When an O atom (bonded to 1 In and 3 Ga; 3.14 Å from the defect) at an O vacancy (charge +2; the missing O was bonded to 1 In and 2 Ga; nearest metals Ga at 2.6 Å, In at 2.6 Å, Ga at 2.8 Å, Ga at 3.0 Å and Ga at 3.2 Å) in amorphous In-Ga-Zn-O (In:Ga:Zn = 1:4:1) is calculated with DFT-r2SCAN (remark: such values missed their lab check; a learned potential made the glass; the sign means little, as η is near 1), the quadrupole coupling C_Q of ¹⁷O is -2.87 MHz and the field-gradient asymmetry η is 0.93.

We ran HSE06 on r2SCAN geometries on an O atom (bonded to 1 In and 3 Zn; 3.03 Å from the defect) at interstitial H (charge -1; as a hydroxyl; nearest metals Zn at 2.3 Å, Zn at 2.6 Å, In at 2.7 Å, In at 2.9 Å and In at 2.9 Å) in amorphous In-Ga-Zn-O (In:Ga:Zn = 5:1:6) (remark: such values missed their lab check; a learned potential made the glass; it may ionize in a larger cell; metals trap two of the electrons, and in HSE06 such forms are almost never as stable as charge +1; includes a lasting rearrangement of the glass) and found that its quadrupole coupling C_Q of ¹⁷O is -2.54 MHz.

We ran HSE06 on r2SCAN geometries on an O atom (bonded to 2 Ga; 3.73 Å from the defect) at interstitial H (charge +1; as a hydroxyl; nearest metals Ga at 2.3 Å, Zn at 2.4 Å, Zn at 2.8 Å, Ga at 3.0 Å and Ga at 3.3 Å) in amorphous Ga-Zn-O with Ga:Zn = 5:1 (remark: such values missed their lab check; a learned potential made the glass) and found that its quadrupole coupling C_Q of ¹⁷O is 4.60 MHz.

We ran r2SCAN with semicore states on an O atom (bonded to 3 In at 2.06 to 2.22 Å) in amorphous In2O3 (defect-free, quenched sample 7) (remark: such values missed their lab check; a learned potential made the glass) and found that its quadrupole coupling C_Q of ¹⁷O is -1.47 MHz.

When an O atom (bonded to 3 In and 1 Zn; 3.15 Å from the defect) at an O vacancy holding one H (charge -1; as H on metal; the missing O was bonded to 2 In and 2 Zn; nearest metals Zn at 1.8 Å, In at 1.8 Å, Zn at 2.3 Å, In at 2.3 Å and Zn at 3.3 Å) in amorphous In-Zn-O with In:Zn = 2:1 is calculated with LAK on r2SCAN geometries (remark: such values missed their lab check; a learned potential made the glass; the structure isn't a minimum in HSE06; it may ionize in a larger cell; metals trap two of the electrons, and in HSE06 such forms are almost never as stable as charge +1), the quadrupole coupling C_Q of ¹⁷O is 0.77 MHz.

We ran LAK on r2SCAN geometries on an O atom (bonded to 2 Ga and 1 Zn; 3.01 Å from the defect) at an O vacancy (charge 0; the missing O was bonded to 2 In, 1 Ga and 1 Zn; nearest metals Zn at 1.7 Å, In at 2.1 Å, In at 2.1 Å, Ga at 2.5 Å and In at 3.3 Å) in amorphous In-Ga-Zn-O (In:Ga:Zn = 1:2:1) (remark: such values missed their lab check; a learned potential made the glass) and found that its quadrupole coupling C_Q of ¹⁷O is 5.75 MHz.

We ran DFT-r2SCAN on an O atom (bonded to 1 In, 1 Ga and 1 Zn; 3.51 Å from the defect) at interstitial H (charge -1; as a hydroxyl; nearest metals Ga at 2.4 Å, In at 2.7 Å, In at 2.7 Å, In at 2.9 Å and In at 3.1 Å) in amorphous In-Ga-Zn oxide (In:Ga:Zn = 4:1:1) (remark: such values missed their lab check; a learned potential made the glass; metals trap two of the electrons, and in HSE06 such forms are almost never as stable as charge +1; includes a lasting rearrangement of the glass) and found that its quadrupole coupling C_Q of ¹⁷O is 3.28 MHz and its field-gradient asymmetry η is 0.57.

When an O atom (bonded to 3 In and 1 Zn; 3.25 Å from the defect) at an O vacancy holding one H (charge +1; as H on metal; the missing O was bonded to 3 In and 1 Zn; nearest metals In at 2.2 Å, In at 2.3 Å, Zn at 2.7 Å, In at 2.7 Å and Zn at 3.6 Å) in amorphous In-Ga-Zn-O (In:Ga:Zn = 10:1:1) is calculated with LAK on r2SCAN geometries (remark: such values missed their lab check; a learned potential made the glass), the quadrupole coupling C_Q of ¹⁷O is 3.07 MHz.

We ran LAK on r2SCAN geometries on an O atom (bonded to 4 In at 2.10 to 2.48 Å) in amorphous In-Ga-O with In:Ga = 2:1 (defect-free, melt-quenched sample 5) (remark: such values missed their lab check; a learned potential made the glass) and found that its quadrupole coupling C_Q of ¹⁷O is 2.34 MHz.

When an O atom (bonded to 2 Ga and 1 Zn at 1.82 to 1.96 Å) (the lower in coupling of 2 such) in amorphous Ga-Zn-O with Ga:Zn = 1:1 (defect-free, melt-quenched sample 4) is calculated with LAK on r2SCAN geometries (remark: such values missed their lab check; a learned potential made the glass), the quadrupole coupling C_Q of ¹⁷O is 5.32 MHz.

When an O atom (bonded to 1 In, 1 Ga and 2 Zn at 1.90 to 2.28 Å) in amorphous In-Ga-Zn-O (In:Ga:Zn = 1:3:6) (defect-free, melt-quenched sample 5) is calculated with r2SCAN with semicore states (remark: such values missed their lab check; a learned potential made the glass), the quadrupole coupling C_Q of ¹⁷O is -2.03 MHz.

We ran DFT-r2SCAN on an O atom (bonded to 2 Ga; to 3 Ga without the defect; 3.12 Å from the defect) at an O vacancy holding one H (charge +1; as H on metal; the missing O was bonded to 3 Ga; nearest metals Ga at 1.9 Å, Ga at 2.2 Å, Ga at 2.2 Å, Ga at 3.2 Å and Ga at 3.4 Å) in glassy Ga2O3 (remark: such values missed their lab check; a learned potential made the glass) and found that its quadrupole coupling C_Q of ¹⁷O is -4.82 MHz and its field-gradient asymmetry η is 0.83.

When an O atom (bonded to 3 In and 1 Ga; 2.85 Å from the defect) at an O vacancy holding one H (charge -1; as H on metal; the missing O was bonded to 2 In and 2 Ga; nearest metals In at 1.6 Å, In at 2.1 Å, Ga at 2.2 Å, Ga at 2.3 Å and Zn at 3.4 Å) in amorphous In-Ga-Zn-O (In:Ga:Zn = 2:3:1) is calculated with DFT-r2SCAN (remark: such values missed their lab check; a learned potential made the glass; metals trap two of the electrons, and in HSE06 such forms are almost never as stable as charge +1), the quadrupole coupling C_Q of ¹⁷O is 1.41 MHz and the field-gradient asymmetry η is 0.40.

We ran HSE06 on r2SCAN geometries on an O atom (bonded to 3 In and 1 Ga; 3.33 Å from the defect) at an O vacancy with one H 4.0 Å away (charge -1; as H on metal; the missing O was bonded to 2 In and 2 Zn; the metals nearest to the vacant site are Ga at 1.6 Å, In at 1.6 Å, Zn at 2.1 Å, Ga at 3.2 Å and Zn at 3.4 Å) in amorphous In-Ga-Zn-O (In:Ga:Zn = 3:1:1) (remark: such values missed their lab check; a learned potential made the glass; it may ionize in a larger cell; metals trap two of the electrons, and in HSE06 such forms are almost never as stable as charge +1) and found that its quadrupole coupling C_Q of ¹⁷O is -2.85 MHz.

When an O atom (bonded to 1 In and 3 Zn; to 1 In and 4 Zn without the defect; 3.96 Å from the defect) at an O vacancy (charge +2; the missing O was bonded to 1 Ga and 3 Zn; nearest metals Zn at 2.2 Å, Ga at 2.2 Å, Zn at 2.2 Å, Zn at 2.6 Å and Ga at 3.2 Å) in amorphous In-Ga-Zn oxide (In:Ga:Zn = 2:1:3) is calculated with DFT-r2SCAN (remark: such values missed their lab check; a learned potential made the glass; includes a lasting rearrangement of the glass), the quadrupole coupling C_Q of ¹⁷O is 1.96 MHz and the field-gradient asymmetry η is 0.15.

When an O atom (bonded to 2 Ga and 2 Zn; 3.08 Å from the defect) at an O vacancy holding one H (charge +1; as H on metal; the missing O was bonded to 4 Zn; nearest metals Zn at 1.7 Å, Zn at 1.9 Å, Zn at 2.1 Å, Zn at 2.4 Å and Zn at 3.4 Å) in amorphous Ga-Zn-O with Ga:Zn = 1:2 is calculated with LAK on r2SCAN geometries (remark: such values missed their lab check; a learned potential made the glass), the quadrupole coupling C_Q of ¹⁷O is 1.92 MHz.

When an O atom (bonded to 1 In and 3 Zn; 3.33 Å from the defect) at an O vacancy with one H 3.5 Å away (charge -1; as H on metal; the missing O was bonded to 1 In and 3 Zn; the metals nearest to the vacant site are Zn at 1.5 Å, Zn at 2.0 Å, Zn at 2.1 Å, In at 2.1 Å and In at 3.5 Å) in amorphous In-Zn-O with In:Zn = 1:3 is calculated with DFT-r2SCAN (remark: such values missed their lab check; a learned potential made the glass; it may ionize in a larger cell; metals trap two of the electrons, and in HSE06 such forms are almost never as stable as charge +1; the sign means little, as η is near 1), the quadrupole coupling C_Q of ¹⁷O is 2.85 MHz and the field-gradient asymmetry η is 0.92.

We ran HSE06 on r2SCAN geometries on an O atom (bonded to 1 In, 1 Ga and 2 Zn; 2.91 Å from the defect) at an O vacancy (charge +2; the missing O was bonded to 1 In, 2 Ga and 1 Zn; nearest metals In at 2.1 Å, Zn at 2.3 Å, Ga at 2.4 Å, Ga at 2.4 Å and In at 2.8 Å) in amorphous In-Ga-Zn oxide (In:Ga:Zn = 1:3:2) (remark: such values missed their lab check; a learned potential made the glass) and found that its quadrupole coupling C_Q of ¹⁷O is 2.45 MHz.

We ran DFT-r2SCAN on an O atom (bonded to 1 In, 1 Ga and 1 Zn; 3.39 Å from the defect) at an O vacancy with one H 4.1 Å away (charge +1; as H on metal; the missing O was bonded to 2 Ga and 1 Zn; the metals nearest to the vacant site are Zn at 2.0 Å, Ga at 2.5 Å, Ga at 3.3 Å, In at 3.6 Å and In at 3.7 Å) in underdense amorphous InGaZnO4 of density 4.75 g/cm³ (remark: such values missed their lab check; a learned potential made the glass; includes a lasting rearrangement of the glass) and found that its quadrupole coupling C_Q of ¹⁷O is 5.73 MHz and its field-gradient asymmetry η is 0.42.

We ran HSE06 on r2SCAN geometries on an O atom (bonded to 2 In, 1 Ga and 1 Zn; 3.22 Å from the defect) at an O vacancy (charge +2; the missing O was bonded to 1 In, 1 Ga and 2 Zn; nearest metals Ga at 2.1 Å, Zn at 2.4 Å, In at 2.6 Å, Zn at 2.8 Å and In at 3.1 Å) in amorphous In-Ga-Zn-O (In:Ga:Zn = 2:1:2) (remark: such values missed their lab check; a learned potential made the glass; includes a lasting rearrangement of the glass; the sign means little, as η is near 1) and found that its quadrupole coupling C_Q of ¹⁷O is 1.58 MHz.

We ran r2SCAN with semicore states on an O atom (bonded to 3 In and 1 Zn at 1.93 to 2.32 Å) in amorphous In-Zn-O with In:Zn = 1:1 (defect-free, melt-quenched sample 7) (remark: such values missed their lab check; a learned potential made the glass) and found that its quadrupole coupling C_Q of ¹⁷O is -1.51 MHz.

We ran DFT-r2SCAN on an O atom (bonded to 1 Ga and 3 Zn; 3.83 Å from the defect) at an O vacancy (charge 0; the missing O was bonded to 3 Ga; nearest metals Ga at 1.6 Å, Ga at 1.7 Å, Zn at 3.4 Å, Zn at 3.4 Å and Ga at 3.5 Å) in amorphous Ga-Zn-O with Ga:Zn = 2:1 (remark: such values missed their lab check; a learned potential made the glass; includes a lasting rearrangement of the glass) and found that its quadrupole coupling C_Q of ¹⁷O is 0.70 MHz and its field-gradient asymmetry η is 0.61.

When an O atom (neighbours In at 2.09 Å (which has 5 O), In at 2.12 Å (5 O), In at 2.24 Å (6 O), In at 2.50 Å (5 O); 2.54 Å from the defect) at interstitial H (charge -1; as H on metal; nearest metals In at 1.8 Å, In at 2.2 Å, In at 2.8 Å, In at 3.0 Å and In at 3.3 Å) in amorphous In-Zn-O with In:Zn = 5:1 is calculated with DFT-r2SCAN (remark: such values missed their lab check; a learned potential made the glass; the structure isn't a minimum in HSE06; usually not the lowest form at this charge; the sign means little, as η is near 1), the quadrupole coupling C_Q of ¹⁷O is -3.42 MHz and the field-gradient asymmetry η is 0.95.

When an O atom (bonded to 1 In and 3 Ga; 2.93 Å from the defect) at an O vacancy with one H 3.3 Å away (charge -1; as H on metal; the missing O was bonded to 1 In and 2 Ga; the metals nearest to the vacant site are In at 1.5 Å, Ga at 1.7 Å, Ga at 2.7 Å, Ga at 3.5 Å and In at 3.7 Å) in amorphous In-Ga-O with In:Ga = 1:1 is calculated with HSE06 on r2SCAN geometries (remark: such values missed their lab check; a learned potential made the glass; metals trap two of the electrons, and in HSE06 such forms are almost never as stable as charge +1), the quadrupole coupling C_Q of ¹⁷O is 2.46 MHz.